Computed values

formula	case	theory	remark	isotropic ¹¹⁹Sn hyperfine coupling constant A_iso [MHz]	axial component b of the tin-119 hyperfine tensor (A∥ = A_iso + 2b) [MHz]
tetragonal rutile tin dioxide	Mo replacing Sn, charge 0, spin 1, about C2h symmetry, nucleus: Sn with 6 O at 2.06 to 2.09 Å, 3.72 Å from the atom with the most spin, mean of 4 alike	DD-PBE0 on HSE06 geometries	the isotropic part lacks core polarization	-102	-3.53